| compound | case | method | C-Si bond distance at the defect site [Å] | net μ_spin [μB] |
|---|---|---|---|---|
| corundum (Al2O3) | oxygen-site carbon paired with aluminum-site silicon (C_O–Si_Al), charge state 0, C1 symmetry | r²SCAN | 1.791 | 1 |